First-principles data

Task: estimate the r²SCAN ΔSCF on r²SCAN+rVV10 geometries result for a surface Hf atom (bonded to 4 O and 2 F, and to C of the adsorbate; 1.0 Å below the adsorbate-free surface's top heavy atom) beside intact adsorbed Ru(EtCp)2 on fluorinated (001) surface of monoclinic HfO₂ with a bridging F coverage of 7.6 nm⁻² (coverage = 0.95/nm2) (remark: its lab check passed, but had no case like this; one of several forms of this termination; the surface is metastable, as it has a lower form; less sure, as electrons probably drifted into a level that the hole pulls down; less sure for a transition metal in a compound).
Answer: Hf 4f7/2 core-level shift with respect to the substrate line -0.01 eV and final-state contribution to the Hf 4f7/2 core-level shift relative to the substrate peak 0.02 eV